Compound  Symmetry  Case  Method  Remark  Result
TaNbO₅  Pmn2₁  +1.6% isotropic strain within the (001) plane  PET-MAD-S 1.6 (machine-learned potential)  -  strain energy 5.144 meV/atom; mean in-plane stress (negative in compression) 3.522 GPa
Mn3CoNi4  Cmmm  +0.8% biaxial strain in the (001) plane  MEAM (force field)  doubtful: it relaxed to a cell whose proportions differ from the given one's by over 8%  mean atomic volume 11.6 Å^3/atom
21R-silicon carbide  -  +1.6% (0001) biaxial strain, out-of-plane dimension fixed  DFT (PBE)  -  mean NN distance 1.906 Å; d_min(Si–first shell) 1.904 Å; distance from Si to its farthest first-shell neighbor 1.921 Å
HfSi6C7  R3m  -  DFT (PBE)  -  reciprocal of the direction-averaged inverse hole effective mass 0.823 mₑ